Relaxed structures from a DFT study of interstitial O at the Σ5 (310)[001] symmetric tilt grain boundary in rock-salt TiN

They can include metastable forms and reference structures, such as a clean host or a free molecule. Learned potentials proposed many of the starting structures, and made any amorphous part.

A slab (N76OTi76), relaxed in r2SCAN with the first 16 atoms held:
153
Lattice="4.2322 6.6917 0 -4.2322 6.6917 0 0 0 38.44" pbc="T T F"
N 0.003 0.915 18.042
N 0.003 7.607 18.042
Ti -2.112 7.458 18.194
Ti 2.12 7.458 18.194
Ti 0.003 2.938 18.519
Ti 0.003 9.629 18.519
N -2.112 9.674 18.563
N 2.12 9.674 18.563
Ti 0.003 6.246 19.917
N -2.112 6.303 19.872
N 2.12 6.303 19.872
Ti 0.003 12.938 19.917
Ti -2.112 4.098 20.27
Ti 2.12 4.098 20.27
N 0.003 4.231 20.405
N 0.003 10.923 20.405
N -2.113 7.2 6.502
N 2.12 7.2 6.502
Ti 0.003 0.57 6.669
Ti 0.004 7.261 6.669
N 0.003 2.412 7.159
N 0.003 9.103 7.159
Ti -2.113 9.062 7.353
Ti 2.12 9.062 7.353
N -2.113 4.345 7.851
N 2.12 4.345 7.851
Ti 0.004 4.263 7.983
Ti 0.004 10.955 7.983
Ti -2.113 6.263 8.376
Ti 2.12 6.263 8.376
N 0.003 6.373 8.445
N 0.003 13.065 8.445
Ti 0.003 1.683 9.226
N -2.113 8.384 9.197
Ti 0.003 8.375 9.226
N 2.119 8.384 9.197
N 0.004 3.706 9.876
N 0.004 10.398 9.876
Ti -2.113 3.73 9.959
Ti 2.12 3.73 9.959
N -2.113 5.726 10.498
N 2.12 5.726 10.498
Ti 0.003 5.754 10.461
Ti 0.003 12.446 10.461
N 0.003 1.024 11.226
Ti -2.113 7.7 11.181
N 0.003 7.715 11.226
Ti 2.119 7.7 11.181
Ti 0.003 3.046 11.861
N -2.113 9.719 11.891
Ti 0.003 9.738 11.861
N 2.12 9.719 11.891
Ti -2.113 5.041 12.544
N 0.004 5.045 12.532
Ti 2.12 5.041 12.544
N 0.003 11.737 12.532
Ti 0.004 0.347 13.23
Ti 0.003 7.039 13.23
N -2.113 7.064 13.181
N 2.12 7.064 13.181
N 0.003 2.361 13.886
Ti -2.113 9.078 13.856
N 0.003 9.052 13.886
Ti 2.12 9.079 13.856
Ti 0.003 4.335 14.578
N -2.113 4.368 14.557
N 2.119 4.368 14.557
Ti 0.003 11.027 14.578
Ti -2.112 6.408 15.169
N 0.003 6.386 15.192
Ti 2.119 6.408 15.169
N 0.004 13.077 15.192
Ti 0.003 1.702 15.904
N -2.113 8.387 15.917
Ti 0.003 8.393 15.904
N 2.12 8.387 15.917
Ti -2.113 3.708 16.633
N 0.003 3.7 16.632
Ti 2.12 3.708 16.633
N 0.003 10.391 16.632
N -2.113 5.725 17.108
N 2.12 5.725 17.108
Ti 0.004 5.762 17.063
Ti 0.003 12.453 17.062
N -2.112 9.034 21.324
N 2.119 9.034 21.324
Ti 0.003 2.381 21.377
Ti 0.004 9.073 21.377
N 0.003 0.322 21.805
Ti -2.111 7.024 21.802
N 0.003 7.012 21.806
Ti 2.118 7.024 21.802
N -2.112 5.005 22.516
Ti 0.003 5.012 22.531
N 2.119 5.005 22.516
Ti 0.003 11.703 22.531
N 0.003 3.009 23.246
N 0.003 9.698 23.247
Ti -2.116 9.713 23.268
Ti 2.123 9.713 23.268
Ti 0.003 0.961 23.858
Ti 0.003 7.647 23.853
N -2.113 7.681 23.883
N 2.12 7.681 23.883
N 0.003 5.674 24.548
N 0.003 12.36 24.532
Ti -2.117 5.704 24.582
Ti 2.123 5.704 24.582
Ti 0.003 3.661 25.211
Ti 0.003 10.35 25.214
N -2.111 3.685 25.256
N 2.118 3.685 25.256
N 0.003 1.663 25.903
Ti -2.105 8.352 25.904
N 0.003 8.354 25.901
Ti 2.111 8.352 25.904
Ti 0.003 13.031 26.547
N -2.115 6.343 26.55
N 2.121 6.343 26.55
Ti 0.003 6.352 26.584
N 0.003 4.326 27.213
N 0.003 11.032 27.206
Ti -2.095 4.336 27.255
Ti 2.102 4.336 27.255
N -2.112 9.038 27.931
N 2.119 9.038 27.932
Ti 0.003 2.355 27.977
Ti 0.003 9.072 27.967
Ti -2.178 7.035 28.486
Ti 2.184 7.035 28.486
N 0.003 0.338 28.577
N 0.003 7.029 28.561
N -2.109 5.013 29.24
Ti 0.003 5.016 29.213
N 2.115 5.013 29.24
Ti 0.003 11.72 29.19
N 0.003 2.995 29.976
Ti -2.074 9.592 30.025
Ti 2.08 9.592 30.025
N 0.003 9.699 29.985
Ti 0.003 7.579 30.443
N -2.102 7.657 30.563
N 2.108 7.657 30.563
Ti 0.003 1.021 30.863
Ti -2.048 5.683 31.091
Ti 2.054 5.683 31.091
N 0.003 12.412 31.246
N 0.003 5.706 31.301
Ti 0.004 3.686 31.812
Ti 0.003 10.603 31.757
N -2.167 3.832 31.881
N 2.172 3.832 31.881
O 0.003 1.872 32.434
